r²SCAN+rVV10 with HSE06 band edges predicts that I4/mcm Ta2Si(101) on Cmce FeSi2(110) (remark: this method failed a lab check: a barrier's change between two metals on one substrate) has a barrier height Φ_Bn of 0.968 eV and a barrier height Φ_Bp of 0.655 eV.
r²SCAN+rVV10 with HSE06 band edges predicts that orthorhombic Cs2S(101) with a tetragonal SrGa4(103) overlayer (remark: this method failed a lab check: a barrier's change between two metals on one substrate) has a barrier height Φ_Bn of 1.91 eV and a barrier height Φ_Bp of 1.31 eV.
r²SCAN+rVV10 with HSE06 band edges predicts that 1L-WSSe (S side down) on a Pd(110) electrode (remark: this method failed a lab check: a barrier's change between two contacts, against spectra) has a barrier height Φ_Bn of 0.892 eV and a barrier height Φ_Bp of 1.04 eV.
r²SCAN+rVV10 with HSE06 band edges predicts that Sc2O3(110) covered by Ba(110) has a barrier height Φ_Bn of 1.03 eV.
r²SCAN+rVV10 with HSE06 band edges gives cubic La2Zr2O7(110) with a cubic ZrB12(110) overlayer (remark: this method failed a lab check: a barrier's change between two metals on one substrate) a barrier height Φ_Bn of 2.19 eV and a barrier height Φ_Bp of 3.36 eV.
r²SCAN+rVV10 with HSE06 band edges gives Fm-3m VN(100) on Cm ScAl3N4(010) [wurtzite (11-20)] (remark: this method failed a lab check: a barrier's change between two metals on one substrate) a barrier height Φ_Bn of 2.37 eV and a barrier height Φ_Bp of 2.67 eV.
r²SCAN+rVV10 with HSE06 band edges predicts that hexagonal Al5C3N(0001) with a hexagonal Ti(0001) overlayer (remark: this method failed a lab check: a barrier's change between two metals on one substrate) has a barrier height Φ_Bn of 0.741 eV and a barrier height Φ_Bp of 1.56 eV.
r²SCAN with hybrid band edges gives the a-Si0.8Y0.2O1.9/GaN interface (remark: a learned potential made the glass; this method failed a lab check: barrier for electrons) a conduction band offset (Si0.8Y0.2O1.9 relative to GaN) of 3.50 eV.
r²SCAN+rVV10 with HSE06 band edges gives Pm-3m NiAl(111) on Ama2 Sr2GeSe4(100) (remark: this method failed a lab check: a barrier's change between two metals on one substrate) a barrier height Φ_Bn of 0.343 eV and a barrier height Φ_Bp of 2.29 eV.
r²SCAN+rVV10 with HSE06 band edges gives Fm-3m CoSi2(110) on R-3m B6O(01-12) (remark: this method failed a lab check: a barrier's change between two metals on one substrate) a barrier height Φ_Bn of 1.23 eV and a barrier height Φ_Bp of 1.58 eV.
r²SCAN+rVV10 with HSE06 band edges predicts that brookite-structured TiO2(110) covered by Tl(0001) has a barrier height Φ_Bn of 0.374 eV.
r²SCAN+rVV10 with HSE06 band edges predicts that monolayer SnS on W(110) (remark: the sheet didn't stay whole; this method failed a lab check: a barrier's change between two contacts, against spectra) has a barrier height Φ_Bn of 0.752 eV and a barrier height Φ_Bp of 1.39 eV.
r²SCAN+rVV10 with HSE06 band edges gives monoclinic B4C(010) with a tetragonal WSi2(101) overlayer (remark: this method failed a lab check: a barrier's change between two metals on one substrate) a barrier height Φ_Bn of 2.15 eV and a barrier height Φ_Bp of 1.64 eV.
r²SCAN+rVV10 with HSE06 band edges gives monolayer WS2 on NbSe2 (remark: this method failed a lab check: a barrier's change between two contacts, against spectra) a barrier height Φ_Bn of 1.73 eV and a barrier height Φ_Bp of 0.336 eV.
r²SCAN+rVV10 with HSE06 band edges gives hexagonal GaS(0001) with a cubic PtAl(111) overlayer (remark: this method failed a lab check: a barrier's change between two metals on one substrate) a barrier height Φ_Bn of 0.423 eV and a barrier height Φ_Bp of 1.85 eV.
r²SCAN with HSE06 band edges predicts that a SrGe/Ge(111) stack has a barrier height Φ_Bn of 0.744 eV and a barrier height Φ_Bp of -0.0913 eV.
r²SCAN+rVV10 with HSE06 band edges predicts that rhombohedral Fe2O3(0001) with a hexagonal Mg(0001) overlayer (remark: this method failed a lab check: a barrier's change between two metals on one substrate) has a barrier height Φ_Bn of 0.913 eV and a barrier height Φ_Bp of 2.53 eV.
r²SCAN+rVV10 with HSE06 band edges gives rhombohedral MgCN2(01-12) with a hexagonal Zr(10-10) overlayer (remark: this method failed a lab check: a barrier's change between two metals on one substrate) a barrier height Φ_Bn of 1.98 eV and a barrier height Φ_Bp of 3.05 eV.
r²SCAN+rVV10 with HSE06 band edges predicts that tetragonal AgGaTe2(110) with a hexagonal Be(0001) overlayer (remark: this method failed a lab check: a barrier's change between two metals on one substrate) has a barrier height Φ_Bn of 0.224 eV and a barrier height Φ_Bp of 0.835 eV.
r²SCAN+rVV10 with HSE06 band edges gives 1L-SnS on a ZrSiSe electrode (remark: this method failed a lab check: a barrier's change between two contacts, against spectra) a barrier height Φ_Bn of 1.72 eV and a barrier height Φ_Bp of 0.413 eV.
r²SCAN+rVV10 with HSE06 band edges gives 1L-MoTe2 on a Mg(0001) electrode (remark: this method failed a lab check: a barrier's change between two contacts, against spectra) a barrier height Φ_Bn of 0.474 eV and a barrier height Φ_Bp of 0.902 eV.
r²SCAN+rVV10 with HSE06 band edges predicts that P-421c Pd4Se(100) on Pmc21 InGaN2(010) [wurtzite (10-10)], fit 2 (remark: this method failed a lab check: a barrier's change between two metals on one substrate) has a barrier height Φ_Bn of 0.683 eV and a barrier height Φ_Bp of 0.911 eV.
r²SCAN+rVV10 with HSE06 band edges predicts that tetragonal Ba3In2O6(001) with a rhombohedral Ni3S2(01-12) overlayer, lattice match 2 (remark: this method failed a lab check: a barrier's change between two metals on one substrate) has a barrier height Φ_Bn of -0.133 eV and a barrier height Φ_Bp of 2.25 eV.
r²SCAN+rVV10 with HSE06 band edges predicts that tetragonal TlInSe2(211) with a cubic TiN(100) overlayer (remark: this method failed a lab check: a barrier's change between two metals on one substrate) has a barrier height Φ_Bn of -0.357 eV and a barrier height Φ_Bp of 1.31 eV.
r²SCAN with HSE06 band edges predicts that a Mn5Si3/Si(111) stack has a barrier height Φ_Bn of 0.606 eV and a barrier height Φ_Bp of 0.513 eV.
r²SCAN+rVV10 with HSE06 band edges gives rhombohedral CaSnF6(01-12) with a cubic ScPt(110) overlayer (remark: this method failed a lab check: a barrier's change between two metals on one substrate) a barrier height Φ_Bn of 0.308 eV and a barrier height Φ_Bp of 7.66 eV.
r²SCAN with HSE06 band edges predicts that Re on GaP(110) (remark: this method failed a lab check: a barrier's change between two contacts on one III–V crystal; this method failed a lab check: a barrier's change between two nitrides or other such compounds on Si or Ge) has a barrier height Φ_Bn of 0.993 eV and a barrier height Φ_Bp of 1.24 eV.
r²SCAN+rVV10 with HSE06 band edges predicts that tetragonal InGaSb2(100) [zincblende (110)] with a tetragonal Pt2Si(112) overlayer (remark: this method failed a lab check: a barrier's change between two metals on one substrate) has a barrier height Φ_Bn of -0.177 eV and a barrier height Φ_Bp of 0.289 eV.
r²SCAN+rVV10 with HSE06 band edges predicts that rhombohedral RbLaS2(10-14) with a cubic TiN(100) overlayer (remark: this method failed a lab check: a barrier's change between two metals on one substrate) has a barrier height Φ_Bn of 0.659 eV and a barrier height Φ_Bp of 2.77 eV.
r²SCAN with HSE06 band edges predicts that Ho on AlGaSb2(110) (remark: this method failed a lab check: a barrier's change between two contacts on one III–V crystal; this method failed a lab check: a barrier's change between two nitrides or other such compounds on Si or Ge; 4f levels left out) has a barrier height Φ_Bn of 0.255 eV and a barrier height Φ_Bp of 0.593 eV.
r²SCAN+rVV10 with HSE06 band edges gives Mo(110) on NaTaO3(001) (orthorhombic perovskite structure) a barrier height Φ_Bn of 0.173 eV.
r²SCAN+rVV10 with HSE06 band edges predicts that P42/mnm MoO2(101) on P42/mnm Bi2MgO6(101) (remark: this method failed a lab check: a barrier's change between two metals on one substrate) has a barrier height Φ_Bn of -1.09 eV and a barrier height Φ_Bp of 2.16 eV.